MACE-MPA-0 (machine-learned potential) predicts that the (110) face of AlZnPd [F-43m, #216] (film 4.1 angstroms in thickness) has a surface energy σ of 0.87 J/m^2.

GGA-PBEsol gives soda niter (sodium nitrate) a direction-averaged optical dielectric constant of 2.281, a directionally averaged long-wavelength refractive index of 1.510 and an optical birefringence (extraordinary minus ordinary) of -0.231. Experiment gives it a refractive index of 1.5 (nitratine, at 589 nm, mean refractive index) and a size of the birefringence of 0.251 (soda-niter, single crystal, at 589 nm).

r²SCAN gives the (11-20) surface of YLuO3 [P3m1] (5.5 Å film) an ionization energy of 3.98 eV.

GGA-PBEsol predicts that the (11-20) face of GaInAsBi [R3m, #160] (film 4.5 angstroms in thickness) has a CBM depth below vacuum of 3.56 eV.

GGA-PBEsol predicts that the (110) surface of zinc-blende GaN [F-43m] (11.1 Å film) has an ionization energy of 5.81 eV. Experiment gives GaN (P63mc) an ionisation energy of 7.5 eV (p-type; sum of electron affinity and band gap).

GGA-PBEsol predicts that Al substituting for Zn (site 3 of 3) in Mg2Zn3O5 [R3m] (16.7% Al) has a length of lattice vector a of 3.224 Å, a lattice constant c of 39.80 Å, a ⟨d⟩ from the doped site to its 4 NNs of 1.870 Å and a volume change per atom of 0.722 %.

PET-MAD-S 1.6 (machine-learned potential) predicts that the (0001) face of hexagonal tungsten disilicide (film 11.0 angstroms in thickness) has a surface energy σ of 1.82 J/m^2.

HSE predicts that GaYSc8N10 [P2/m, #10] has a theoretical bandgap energy of 1.14 eV.